Zn2SiO5 [No. 44]; hybrid DFT (HSE06); calculated electronic band gap 4.5 eV
La2SiN3 [No. 64]; hybrid DFT (HSE06); calculated electronic band gap 0.0 eV
Y3CoO6 [No. 36]; hybrid DFT (HSE06); calculated electronic band gap 3.3 eV
Ca7CoZr12O32 [No. 8]; hybrid DFT (HSE06); calculated electronic band gap 4.9 eV
Cu2ZnGeSeS3 [No. 8]; r2SCAN+rVV10; calculated electronic band gap 0.6 eV
BeIn2Se4 [No. 121]; hybrid DFT (HSE06); calculated electronic band gap 2.0 eV
MnCo5Al6 [No. 123]; DFT (r2SCAN); calculated electronic band gap 0.0 eV
BaCa3Ti8F40 [No. 8]; PBE0; calculated electronic band gap 7.3 eV
Al2SeO6 [No. 136]; hybrid DFT (HSE06); calculated electronic band gap 3.5 eV
Y8ZrV7O32 [No. 82]; B3LYP; calculated electronic band gap 0.0 eV
Pb2AuI7 [P-1]; hybrid DFT (HSE06); calculated electronic band gap 1.4 eV
BaCuInS3 [No. 63]; DD-r2SCANH with spin-orbit coupling; calculated electronic band gap 1.6 eV
ScAuIn [P-62c]; DFT (r2SCAN); calculated electronic band gap 0.0 eV
Tb(SeO3)F [No. 11]; hybrid DFT (HSE06) (remark: 4f levels left out); calculated electronic band gap 5.6 eV
chrysoberyl (BeAl2O4); DFT (r2SCAN); calculated electronic band gap 7.4 eV [observed: band gap = 9.0 eV (chrysoberyl, single crystal)]
BiInTe [No. 55]; hybrid DFT (HSE06); calculated electronic band gap 0.8 eV